Calculated properties

r2SCAN run on AlCoRh2 (#156), (11-20) surface plane, thickness t = 4.0 Å finished: avg. NN distance r_NN = 2.411 Å, distance between the top and bottom atomic planes of the slab = 2.864 Å, shortest nearest-neighbor distance = 2.224 Å
r2SCAN run on Mo4Ti (#166), (0001) surface plane, thickness t = 13.6 Å finished: avg. NN distance r_NN = 2.614 Å, distance between the top and bottom atomic planes of the slab = 12.18 Å, shortest nearest-neighbor distance = 2.458 Å
PBEsol run on TiCoSi (P21/m), (010) surface, 5.5 Å film finished: avg. NN distance r_NN = 2.318 Å, distance between the top and bottom atomic planes of the slab = 4.101 Å, shortest nearest-neighbor distance = 2.165 Å
HSE06+D3 run on NiO2 (#186), atomically thin sheet, 4-layer finished: avg. NN distance r_NN = 1.846 Å, geometric thickness (center to center of the outermost atoms) = 15.64 Å, mean interlayer d-spacing = 4.592 Å
r2SCAN run on In2ScYN4 (#119), (100) surface plane, thickness t = 4.7 Å finished: avg. NN distance r_NN = 2.246 Å, distance between the top and bottom atomic planes of the slab = 2.658 Å, shortest nearest-neighbor distance = 2.152 Å
r2SCAN run on BiZr (#129), (100) surface plane, thickness t = 11.9 Å finished: avg. NN distance r_NN = 2.945 Å, distance between the top and bottom atomic planes of the slab = 10.65 Å, shortest nearest-neighbor distance = 2.853 Å
r2SCAN run on ZnMg2N2 (#12), (100) surface plane, thickness t = 18.5 Å finished: avg. NN distance r_NN = 1.947 Å, distance between the top and bottom atomic planes of the slab = 17.71 Å, shortest nearest-neighbor distance = 1.795 Å
r2SCAN run on In2CuAsS2 (#119), (100) surface plane, thickness t = 10.2 Å finished: avg. NN distance r_NN = 2.415 Å, distance between the top and bottom atomic planes of the slab = 8.984 Å, shortest nearest-neighbor distance = 2.243 Å
PBEsol run on Al2IrSc, film, in (001) orientation,, roughly 14 angstroms thick, using the ordered phase's crystallographic axes, outermost aluminum atoms replaced by silicon finished: avg. NN distance r_NN = 2.501 Å, geometric thickness (center to center of the outermost atoms) = 12.70 Å, d_NN between a substituted site and the rest of the film = 2.323 Å
r2SCAN run on Ni3Ta2 (#129), (100) surface plane, thickness t = 7.8 Å finished: avg. NN distance r_NN = 2.494 Å, distance between the top and bottom atomic planes of the slab = 6.135 Å, shortest nearest-neighbor distance = 2.454 Å
PBEsol run on BiRhBaO6 (#149), (11-20) surface plane, thickness t = 5.4 Å finished: avg. NN distance r_NN = 1.953 Å, distance between the top and bottom atomic planes of the slab = 5.088 Å, shortest nearest-neighbor distance = 1.753 Å
r2SCAN run on ordered Sc0.5Al0.5N (#156), (11-20) surface plane, thickness t = 5.0 Å finished: avg. NN distance r_NN = 1.912 Å, distance between the top and bottom atomic planes of the slab = 3.563 Å, shortest nearest-neighbor distance = 1.803 Å
PBEsol run on ordered SrMg0.8Zn0.2 (#123), (101) surface plane, thickness t = 15.9 Å finished: avg. NN distance r_NN = 3.395 Å, distance between the top and bottom atomic planes of the slab = 15.42 Å, shortest nearest-neighbor distance = 3.119 Å
r2SCAN run on Ca2AgAuAs2 (P-6m2), (11-20) surface, 6.6 Å film finished: avg. NN distance r_NN = 2.677 Å, distance between the top and bottom atomic planes of the slab = 4.973 Å, shortest nearest-neighbor distance = 2.497 Å
r2SCAN run on MnNb2Si2 (#127), (100) surface plane, thickness t = 9.5 Å (remark: not the ground state) finished: avg. NN distance r_NN = 2.490 Å, distance between the top and bottom atomic planes of the slab = 8.449 Å, shortest nearest-neighbor distance = 2.371 Å
HSE06 run on SnTaNbO6 (Cm), (010) surface, 3.8 Å film finished: avg. NN distance r_NN = 1.853 Å, distance between the top and bottom atomic planes of the slab = 3.329 Å, shortest nearest-neighbor distance = 1.783 Å